formula & space group & system & functional & remark & result \\
\hline
monoclinic hafnia & - & calcium-zirconium pair (Ca_Hf–Zr_Hf), -1 charge state, S = 1/2, symmetry close to C1 & HSE06 & this charge is never the stable one & total spin population on the Ca atoms 0.01 electrons; total spin population on the Hf atoms -0.03 electrons; total spin population on the O atoms 1.01 electrons; total spin population on the Zr atoms 0.00 electrons \\
monoclinic gallium(III) oxide & - & calcium-lithium pair (Ca_Ga–Li_Ga), q = -2, S = 1/2, 4-fold and 6-fold coordinated Ga sites with mean O–Ga distances of 1.84 and 2.00 Å, approximate C1 symmetry & DD-PBE0 on HSE06 geometries & - & total spin population on the Ca atoms 0.00 electrons; total spin population on the Ga atoms -0.01 electrons; total spin population on the Li atoms 0.00 electrons; total spin population on the O atoms 1.01 electrons \\
monoclinic ZrO2 & P21/c & Ca on Zr's site next to Cl on O's site, charge -2, spin 1/2, on the O site with 3 Zr at a mean 2.09 Å, about C1 symmetry & PBEsol on HSE06 geometries & - & total spin population on the Ca atoms 0.00 electrons; total spin population on the Cl atoms 0.01 electrons; total spin population on the O atoms 0.30 electrons; total spin population on the Zr atoms 0.69 electrons \\